Simulation summary

| Formula | Space group | Case | Method | Remark | Result |
|---|---|---|---|---|---|
| Ca2Ni6SnC | R-3m | +2.4% biaxial strain in the (0001) plane, other dimensions held | PBEsol+DMFT | - | max. long-lived d moment (PM state) 0.072 μB; instantaneous d-shell moment (maximum over sites) 0.986 μB; m*/m_band 1.397 |
| CrSCl | P3m1 | at 6 GPa | PBEsol+DMFT | - | max. long-lived d moment (PM state) 3.059 μB; instantaneous d-shell moment (maximum over sites) 3.276 μB |
| Nb4W5 | I4/mmm | - | PBEsol+DMFT | - | max. long-lived d moment (PM state) 0.000 μB; instantaneous d-shell moment (maximum over sites) 1.713 μB; m*/m_band 1.042 |
| Mn4WIn3 | P4/mmm | on the lattice of Ti4WIn3 | PBEsol+DMFT | - | max. long-lived d moment (PM state) 3.645 μB; instantaneous d-shell moment (maximum over sites) 3.761 μB |
| TiWMn4 | F-43m | - | PBEsol+DMFT | - | max. long-lived d moment (PM state) 0.533 μB; instantaneous d-shell moment (maximum over sites) 2.051 μB; m*/m_band 1.488 |
| Mo3Co3Cu | R3m | at 12 GPa | PBEsol+DMFT | - | max. long-lived d moment (PM state) 0.369 μB; instantaneous d-shell moment (maximum over sites) 1.744 μB; m*/m_band 1.490 |
| CrCu3 | Pmmn | using the CrRh3 cell parameters | PBEsol+DMFT | - | max. long-lived d moment (PM state) 4.147 μB; instantaneous d-shell moment (maximum over sites) 4.257 μB |
| TlCrF6 | R-3 | biaxial ε∥ = +1.5%, (0001) plane | PBEsol+DMFT | - | max. long-lived d moment (PM state) 2.928 μB; instantaneous d-shell moment (maximum over sites) 3.019 μB |
| ZnNi5 | P-62m | - | PBEsol+DMFT | - | max. long-lived d moment (PM state) 0.258 μB; instantaneous d-shell moment (maximum over sites) 1.013 μB; m*/m_band 2.125 |
| Ti3O | R32 | using the Zr3O cell parameters | PBEsol+DMFT | - | max. long-lived d moment (PM state) 0.269 μB; instantaneous d-shell moment (maximum over sites) 1.673 μB; m*/m_band 1.399 |
| CuCo2Ni | I-4m2 | - | PBEsol+DMFT | - | max. long-lived d moment (PM state) 1.131 μB; instantaneous d-shell moment (maximum over sites) 1.686 μB; m*/m_band 2.869 |
| FeTa2TeS5 | Cm | - | PBEsol+DMFT | - | max. long-lived d moment (PM state) 2.134 μB; instantaneous d-shell moment (maximum over sites) 2.410 μB |
| HfV2Te4 | C2/m | - | PBEsol+DMFT | not the ground state | max. long-lived d moment (PM state) 2.775 μB; instantaneous d-shell moment (maximum over sites) 3.031 μB |
| Re5Ni | P4/mmm | - | PBEsol+DMFT | - | max. long-lived d moment (PM state) 0.108 μB; instantaneous d-shell moment (maximum over sites) 1.068 μB; m*/m_band 1.084 |
| Ti4O5 | I4/m | +2% biaxial strain in the (001) plane | PBEsol+DMFT | - | max. long-lived d moment (PM state) 0.200 μB; instantaneous d-shell moment (maximum over sites) 1.435 μB; m*/m_band 1.389 |
| V3Se4 | P-1 | +0.75% uniaxial deformation along [100] | PBEsol+DMFT | - | max. long-lived d moment (PM state) 2.167 μB; instantaneous d-shell moment (maximum over sites) 2.587 μB |
| L21 MnCo2Al | - | biaxial ε∥ = +0.8%, (110) plane | PBEsol+DMFT | - | max. long-lived d moment (PM state) 3.202 μB; instantaneous d-shell moment (maximum over sites) 3.433 μB |
| PbMn2Cl6 | P-31m | - | PBEsol+DMFT | - | max. long-lived d moment (PM state) 4.865 μB; instantaneous d-shell moment (maximum over sites) 4.878 μB |
| VPt2Ge | I4/mmm | on the lattice of VNi2Ge | PBEsol+DMFT | - | max. long-lived d moment (PM state) 1.296 μB; instantaneous d-shell moment (maximum over sites) 2.140 μB |
| TiVMn2S8 | P-1 | - | PBEsol+DMFT | - | max. long-lived d moment (PM state) 2.929 μB; instantaneous d-shell moment (maximum over sites) 3.200 μB |
| Pt4PdFe7 | P-1 | - | PBEsol+DMFT | - | max. long-lived d moment (PM state) 2.428 μB; instantaneous d-shell moment (maximum over sites) 2.721 μB |
| Ge2MnTe4 | R-3m | - | PBEsol+DMFT | - | max. long-lived d moment (PM state) 3.606 μB; instantaneous d-shell moment (maximum over sites) 3.757 μB |
| Zr2WMoS8 | Pmm2 | - | PBEsol+DMFT | - | max. long-lived d moment (PM state) 0.298 μB; instantaneous d-shell moment (maximum over sites) 1.771 μB; m*/m_band 1.077 |
| NiBiNO | P4/nmm | at 6 GPa | PBEsol+DMFT | - | max. long-lived d moment (PM state) 0.055 μB; instantaneous d-shell moment (maximum over sites) 1.066 μB; m*/m_band 1.167 |